Calculated properties

With DFT (r2SCAN), we obtain for a (100)-oriented orthorhombic perovskite TaNaO3 surface (Pnma) a γ_surf of 1.32 J m⁻².
Calculations on a (001)-oriented orthorhombic AlAgMg surface (Amm2) with DFT (r2SCAN) yield a γ_surf of 0.94 J m⁻².